Calculated properties

GGA-PBEsol gives a substitutional Ge impurity at the Ga site (Ge_{Ga}) (next to 4 Sb) in InGa3P2Sb2 [P-4m2] (1 in every 12 substituted) a ΔE_sub of 0.89 eV. r²SCAN gives the neutral Ni vacancy (Vac_{Ni}) in Ta2V3Ni [R-3m] (cell size N_atoms = 24) a DOS near EF (about ±0.4 eV) of 1.111 states/eV per atom. HSE gives a (110)-oriented Ca2Ti2SnO8 surface [C2/m] (thickness t = 5.3 Å) an electron affinity (EA) of 3.15 eV. SevenNet-l3i5 (machine-learned potential) gives a neutral Sr vacancy in SrScSb [P4/nmm] (24-atom cell, from the pure elements) a formation enthalpy of 1.32 eV. GGA-PBEsol gives Bi substituting for Sb (site 1 of 2) in Sc8SnSb5 [I-4] (1 in 10) a DOS near EF (about ±0.4 eV) of 0.919 states/eV per atom. GGA-PBEsol gives a substitutional Al impurity at the Ge site (Al_{Ge}) in SnPtGe [F-43m] (1 in every 8 substituted) (remark: doubtful) a DOS near EF (about ±0.4 eV) of 0.349 states/eV per atom. PBEsol+DMFT predicts that Cr4Fe8AlGa3 [P-43m] has a calculated band-gap energy of 0.00 eV. r²SCAN gives MnAu2Ga [Fm-3m] a DOS near EF (about ±0.4 eV) of 0.347 states/eV per atom, an electron spin polarization in an energy window around EF of -21.17 % and a largest atomic spin magnetic moment of 4.260 μB. r2SCAN+rVV10 predicts that a (110)-oriented TiMnIrZn surface [F-43m] (thickness t = 4.2 Å) (remark: doubtful) has an E_surf of 2.04 J/m². HISS predicts that a neutral V vacancy (10-fold site) in ZrTiV2Si8 [P1] (36-atom cell) has a DOS near EF (about ±0.4 eV) of 0.253 states/eV per atom. HSE gives a (001)-oriented NbRhNi2 surface [Pmmn] (thickness t = 13.8 Å) a work function of 4.69 eV. r2SCAN+SOC gives a (010)-oriented SrZn2F6 surface [C2/m] (thickness t = 4.0 Å) an E_surf of 0.47 J/m².